DFT results

triclinic Al4Zn4Ag3 (100) surface (P-1, triclinic), 14.1 Å film; r²SCAN; N(E) within ~0.2 eV of EF: 0.279 states/eV per atom
cubic AlW (Fd-3m, cubic); GGA-PBEsol; N(E) within ~0.2 eV of EF: 0.243 states/eV per atom; avg. Fermi velocity vF: 4.343 10⁵ m/s
Ni3V, (10-10) film, about 8 Å thick; HSE; N(E) within ~0.2 eV of EF: 0.368 states/eV per atom
tetragonal Cu4Au4Ge (001) surface (I4/mmm, tetragonal), 7.5 Å film; r2SCAN+SOC (remark: doubtful); N(E) within ~0.2 eV of EF: 0.298 states/eV per atom
rhombohedral LaMg8Sb6 (10-11) surface (R-3, rhombohedral), 13.3 Å film; DFT-LDA; N(E) within ~0.2 eV of EF: 0.382 states/eV per atom
hexagonal Ni3SrGe2 (10-10) surface (P63/mmc, hexagonal), 3.5 Å film; HSE; N(E) within ~0.2 eV of EF: 0.642 states/eV per atom
tetragonal SnFe8 (100) surface (I4/mmm, tetragonal), 11.3 Å film; HSE; N(E) within ~0.2 eV of EF: 0.308 states/eV per atom; spin polarization around the Fermi energy: -30.12 %; maximum atom-resolved spin moment: 3.319 μB
tetragonal Ni2YbGe2 (I4/mmm, tetragonal); rev-vdW-DF2; N(E) within ~0.2 eV of EF: 0.626 states/eV per atom